DFT results

Nd$_3$CuO in Cmcm / r2SCAN meta-GGA (remark: 4f moments left out) / total magnetic moment per atom: 0.05 μB/atom
orthorhombic Ni$_{4}$TiH in Cmmm / a learned potential, at 300 K with vibrations, on a structure that the potential relaxed and DFT didn't / V(300 K) from an ML potential including phonons: 9.92 Å³ per atom
monoclinic In$_{2}$ScCu$_{6}$Lu$_{3}$O$_{12}$ in C2/m / r2SCAN+U / atomic volume: 14.0 Å³ per atom
AlSb in F-43m, temperature: 300, bands: hse06, carriers: electrons, doping: 19 / AMSET (r2SCAN's bands fitted to HSE06's, with spin-orbit coupling) / S (AMSET, n$_{e}$ = 10¹⁹ cm⁻³, T = 300 K): -327 μV/K / maximum n-type power factor at room temperature (AMSET): 52.3 μW/(cm K²) / n-type PF_max at room temperature (AMSET, best axis): 52.3 μW/(cm K²) / ratio of the maximum n-type power factor along the best axis to the worst-axis power factor at the same carrier concentration (AMSET, 300 K): 1.0 / zT_max (n-type, 300 K, assumed κ$_{lat}$): 0.98
TmScRh2Te2 in P-4m2, element: Te / r2SCAN+rVV10, harmonic / one-dimensional root-mean-square displacement of tellurium at 298 K from dispersion-corrected r2SCAN: 0.068 Å
L21 TiRu$_{2}$Ge, temperature: 300 / r2SCAN meta-GGA / four-phonon contribution to the total scattering rate of heat-carrying phonons at room temperature (BTE, r2SCAN): 8.7 % / phonon mean free path at 50% cumulative lattice thermal conductivity at room temperature (BTE, r2SCAN): 29.2 nm / κ$_{L}$(isotopically pure)/κ$_{L}$(natural) − 1 (r2SCAN, 300 K): 27.3 %
monoclinic Cu$_{4}$Si$_{2}$SeS$_{5}$ in Cm / r2SCAN with the gap of HSE06, with independent particles / k (film, λ = 248 nm): 1.58 / film RI at 248 nm: 2.84
cubic Si$_{11}$As$_{4}$ in F$\bar{4}$3m / r2SCAN meta-GGA / modulus of elasticity in shear: 57 GPa / Young's modulus (Y): 137 GPa
tetragonal Zr$_{2}$N in P4$_{2}$/mnm, spin-orbit: if heavy / phonons alone in r2SCAN, at 300 K / phonon-limited electrical resistivity at room temperature (r2SCAN, including any spin-orbit correction): 27.51 μΩ·cm / conduction-electron mean free path at room temperature calculated with r2SCAN plus any correction for spin-orbit interaction: 5.8 nm
cubic Mg$_{8}$Tl$_{2}$Te$_{9}$ in Pm$\bar{3}$m / r2SCAN+rVV10 / modulus of elasticity in shear: 10 GPa / Young's modulus (Y): 26 GPa
rhombohedral SnPtSe in R3 / r2SCAN+rVV10 / density ρ: 10.48 g cm⁻³ / energy above the convex hull of competing phases: -109 meV per atom / cohesive energy (E$_{coh}$): 4.75 eV/atom
rhombohedral YTlSe$_{2}$ in R$\bar{3}$m, carriers: electrons / PBEsol, with the gap widened to HSE06's / electronic dielectric constant with a scissor shift to the HSE06 band gap: 7.5 / total (electronic + ionic) dielectric constant with the gap shifted to that of HSE06: 24.0
Fe2NiBe2Ga in P4/mmm / r2SCAN meta-GGA / atomic volume: 10.4 Å³ per atom
monoclinic Cu$_{4}$Tl$_{3}$KO$_{4}$ in C2 / r2SCAN+U, without spin-orbit coupling, over all directions / effective mass of electrons: 0.45 mₑ
tetragonal Ga$_{3}$In$_{3}$As$_{2}$P$_{4}$(107) in I$\bar{4}$2d / r2SCAN meta-GGA / surface formation energy: 0.80 J m⁻²
LiCuO2 in I41/amd / r2SCAN+U / formation energy per atom: -1.22 eV/atom